Zr₂Pd₂Cu₂GaAl (P4̄m2, #115) was studied in DFT-r2SCAN, where its density of states N(E) averaged over approximately EF ± 0.4 eV equals 0.415 states/eV per atom. Within DFT-r2SCAN, a neutral Bi-on-Ca antisite (next to 5 Ag, 3 Bi and 6 Ca) in Ca4Ag3Bi (R-3m) (32-atom cell) is found to have a density of states N(E) averaged over approximately EF ± 0.4 eV of 0.448 states/eV per atom. Within r2SCAN+D3(BJ)-ATM, S substituting for O in rhombohedral KNbO3 (R3m) (1 in 21) is found to have a substitutional energy of 3.9 eV. Sn_W in MnWN₂ (P6₃/mmc, #194) (1 in 8) was studied in HSE03 (remark: doubtful: the cells may be in different spin or electronic states, so their differences needn't come from the stated change), where its total spin magnetic moment of the cell equals 29.83 Bohr magnetons and its largest single-site spin moment (m_max) equals 3.769 Bohr magnetons. Ti2Mo3Si3 (C2/c) was studied in DFT-r2SCAN, where its a-axis length equals 10.90 Å, its unit-cell edge length b equals 9.673 Å and its length of lattice vector c equals 4.937 Å. Mg₂CdHgTe₄ (P3m1, #156) was studied in vdW-DF2, where its calculated minimum direct energy gap equals 0.713 eV. AgBi₂Se₃Cl (010) (P2₁/m, #11) (10.2 Å film) was studied in HISS (remark: doubtful: it includes the strain energy of another functional's geometry), where its specific surface energy equals 0.4 J/m². Cl_S (3-fold site) in marrite (AgPbAsS₃) (1 in 12) was studied in DFT-r2SCAN (remark: doubtful), where its total spin magnetic moment of the cell equals 0.500 Bohr magnetons and its largest single-site spin moment (m_max) equals 0.125 Bohr magnetons. Au_Ta (site 1 of 2) in 6R-TaS₂ (R3m, #160) (1 in 8) was studied in OFR2 (remark: doubtful: it includes the strain energy of another functional's geometry), where its substitutional energy equals 4.5 eV. Au_Mn (site 2 of 3) in Mn₃WO₆ (R3, #146) (1 in 12) was studied in DFT-r2SCAN, where its a-axis length equals 5.294 Å, its length of lattice vector c equals 14.20 Å, its ⟨d⟩ from the doped site to its 6 NNs equals 2.528 Å and its relative variation of the volume per atom equals 1.644 %. A neutral C interstitial in HfTi3C2 (P63/mmc) (48-atom cell) was studied in DFT-PBEsol (remark: doubtful: the cells may differ in a second way, such as a distortion that only some of them made, so their differences needn't come from the stated change), where its density of states N(E) averaged over approximately EF ± 0.4 eV equals 0.582 states/eV per atom. In_Se× in Zr₄InC₂Se (P6̄m2, #187) (32-atom cell, from the pure elements) was studied in DFT-PBEsol, where its E_form equals 3.8 eV. Within r2SCAN+SOC, the (111) surface of Mg3Ga (Pm-3m) (7.5 Å film) is found to have a density of states N(E) averaged over approximately EF ± 0.2 eV of 0.346 states/eV per atom. Ba₂TaAs₃ (100) (Cmcm, #63) (6.4 Å film) was studied in DFT-PBEsol (remark: doubtful), where its density of states N(E) averaged over approximately EF ± 0.2 eV equals 0.365 states/eV per atom. Within DFT-HSE06, Si_B in MnB₂GeO₆ (R3̄, #148) (1 in 8) is found to have a calculated HOMO-LUMO energy gap ΔEHL of 1.521 eV, a total spin magnetic moment of the cell of 19 Bohr magnetons and a largest single-site spin moment (m_max) of 4.410 Bohr magnetons. Cu_Fe in Mn₂FeCo (Pmm2, #25) (1 in 8) was studied in DFT (LDA), where its density of states N(E) averaged over approximately EF ± 0.4 eV equals 1.213 states/eV per atom. Si_Ga (site 3 of 6) in Ga₆P₅Sb (P3m1, #156) (1 in 18) was studied in PET-OMAD-S (machine-learned potential), where its substitutional energy equals 0.6 eV. The (11-20) surface of InAl3P2As2 (R3m) (6.0 Å film) was studied in DFT-r2SCAN, where its ionization potential (IP) equals 5.6 eV. Within rVV10, W_Bi (3-fold site) in laitakarite (Bi₄Se₃) (1 in 16) (remark: doubtful: the moment doesn't fit the electron count, so bands are partly filled on this k-mesh) is found to have a total spin magnetic moment of the cell of 2.797 Bohr magnetons and a largest single-site spin moment (m_max) of 1.829 Bohr magnetons. Ba₂HfZrF₁₂ (C222, #21) was studied in DFT-PBEsol, where its incompressibility equals 76 GPa. Within DFT-r2SCAN, Mg₄Zn₃O₇ (Imm2, #44) is found to have a calculated max. energy gap near EF of 3.001 eV and a calculated HOMO-LUMO energy gap ΔEHL of 3.001 eV. Within HISS, Va_Co× (next to 6 Co, 4 Ga and 4 Ge) in Co₃Ga₂Ge (Cmmm, #65) (24-atom cell) is found to have a density of states N(E) averaged over approximately EF ± 0.4 eV of 0.220 states/eV per atom, an electron spin polarization in an energy window around EF of -9.80 %, a total spin magnetic moment of the cell of 11.36 Bohr magnetons and a largest single-site spin moment (m_max) of 1.621 Bohr magnetons. Within DFT-r2SCAN, Si_Al in WCrFeAl (F4̄3m, #216) (1 in 8) (remark: doubtful: the cells may be in different spin or electronic states, so their differences needn't come from the stated change) is found to have a substitutional energy of -0.2 eV. Within DFT (LDA), Ba₅Mg₄Ga (P4/mmm, #123) (remark: doubtful) is found to have a density of states N(E) averaged over approximately EF ± 0.2 eV of 0.794 states/eV per atom. Within DFT-PBEsol, Hf_Pd× (site 4 of 4) in Hf₂Pd₉Sn (P4/mmm, #123) (24-atom cell) is found to have a density of states N(E) averaged over approximately EF ± 0.4 eV of 0.357 states/eV per atom. In5PAs3Sb (Imm2) was studied in DFT-r2SCAN, where its cell volume per atom equals 29 Å3/atom. Within PBEsol+DMFT, a 2D sheet of Fe₂NiTe₂ (Ibam, #72) (2 layers) is found to have a calculated electronic band gap of 0.0 eV. Se_O in zincite (ZnO) (1 in 24) was studied in r2SCAN+D3(BJ), where its substitutional energy equals 2.8 eV. Within DFT-HSE06, Ti substituting for Ir in Cr3Ir (Pm-3n) (1 in 8) is found to have a substitutional energy of 0.0 eV. Va_Fe× in Fe₃Ge (Pm3̄n, #223) (32-atom cell, Ge-rich) was studied in SevenNet-l3i5 (machine-learned potential), where its E_form equals 0.6 eV. NbNi₃ (0001) (R3̄m, #166) (19.2 Å film) was studied in DFT-r2SCAN, where its specific surface energy equals 2.3 J/m². Within DFT-PBEsol, BaSrPt2Ga2 (P-3m1) is found to have a cell volume per atom of 24 Å3/atom.